Computed values

HSE06 predicts that YScZnIn (P4_2/mmc) has an average volume per atom of 22.9 A^3/atom.
PBEsol gives the (100) face of PbSnO3 (C2/m) (12.6 Å slab) an ionization potential of 6.58 eV.